Simulation summary

With LDA, we obtain for neutral Te_i in GeBiSbTe4 (#3) (28-atom simulation cell, with respect to the elemental phases) an E_form of 0.4 eV.

Calculations on a neutral Si vacancy (site 3 of 6) in V2Co3NiSi6 (R3m) (36-atom cell, from the pure elements) with PET-OMat-S (machine-learned potential) yield an E_form of 3.1 eV.